DFT results

Task: estimate the r²SCAN+rVV10 result for Cu1 Ga1 Si1 Te4 [Pc].
Answer: calculated density 5.59 g cm⁻³, energy above the convex hull of competing phases 9 meV per atom and cohesion energy 3.35 eV/atom
Experiment gives Cu1 Ga1 Si1 Te4 (tetragonal) a density of 5.32 g/cm³ (experimental density).

Q: What does DFT-r2SCAN give for the (001) surface of Mg2AsN3 [Cmc21] (remark: may be polar)?
A: The specific surface energy is 1.79 J/m^2.

Q: What does DFT-r2SCAN give for Be1 Li2 Pd2 [Immm]?
A: The bulk modulus K is 69 GPa.

Task: estimate the DFT-r2SCAN result for Au5 C3 Ti4 [P-3m1].
Answer: formation enthalpy -0.62 eV/atom